Simulation summary

Zr2FeNiSb2 (I-42d) by r2SCAN → net magnetic moment 0.00 μB/atom
CrMoSe2S2 (Pmc21, No. 26) by r2SCAN+rVV10 → net magnetic moment 0.00 μB/atom
Li5Ge3Sb (Amm2) by PBEsol → net magnetic moment 0.00 μB/atom
ScRu2Al (Fm-3m) by r2SCAN → net magnetic moment 0.00 μB/atom